Simulation summary

With DFT-r2SCAN, we obtain for V8CrTa in C2/m a mean Ta-site bond distance (CN = 8) of 2.642 Å.